DFT results

[AFQMC on cohesion (with the RPA's size correction)] LiNbO3-type zinc metagermanate in R3c: AFQMC atomization energy per atom = 4.48 eV atom⁻¹, fraction of the cohesive energy due to electron correlation = 44 %
[AFQMC on cohesion (with the RPA's size correction)] Al2O3 in Pbcn: AFQMC atomization energy per atom = 6.35 eV atom⁻¹, fraction of the cohesive energy due to electron correlation = 30 % [measured: Al2O3 (phase not stated): cohesive energy = 3081.9 kJ/mol (atomization enthalpy from thermochemical formation enthalpies)]
[AFQMC on cohesion (with the RPA's size correction)] PI3 in P63: AFQMC atomization energy per atom = 2.04 eV atom⁻¹, fraction of the cohesive energy due to electron correlation = 72 %
[AFQMC on cohesion (with the RPA's size correction)] zirconium titanate (ZrTiO₄) in P2/c: AFQMC atomization energy per atom = 7.16 eV atom⁻¹, fraction of the cohesive energy due to electron correlation = 37 %
[AFQMC on cohesion (with the RPA's size correction)] HgCd2O3 in R-3m: AFQMC atomization energy per atom = 2.81 eV atom⁻¹, fraction of the cohesive energy due to electron correlation = 62 %
[AFQMC on cohesion (with the RPA's size correction)] Au₃BO₄ in C2: AFQMC atomization energy per atom = 4.11 eV atom⁻¹, fraction of the cohesive energy due to electron correlation = 53 %
[AFQMC on cohesion (with the RPA's size correction)] NaLiMg₃S₄ in P3m1: AFQMC atomization energy per atom = 3.78 eV atom⁻¹, fraction of the cohesive energy due to electron correlation = 28 %
[AFQMC on cohesion (with the RPA's size correction)] Na₂BaSiO₄ in I-42m: AFQMC atomization energy per atom = 5.19 eV atom⁻¹, fraction of the cohesive energy due to electron correlation = 33 %
[AFQMC on cohesion (with the RPA's size correction)] LiMoAsS in R3m: AFQMC atomization energy per atom = 4.46 eV atom⁻¹, fraction of the cohesive energy due to electron correlation = 74 %
[AFQMC on cohesion (with the RPA's size correction)] Li₃CaCuTe₃ in R3m: AFQMC atomization energy per atom = 3.28 eV atom⁻¹, fraction of the cohesive energy due to electron correlation = 34 %
[AFQMC on cohesion (with the RPA's size correction)] BeGeN₂ in Pna2₁: AFQMC atomization energy per atom = 5.11 eV atom⁻¹, fraction of the cohesive energy due to electron correlation = 40 %
[AFQMC on cohesion (with the RPA's size correction)] Be4Te3Se in P-4m2: AFQMC atomization energy per atom = 3.61 eV atom⁻¹, fraction of the cohesive energy due to electron correlation = 33 %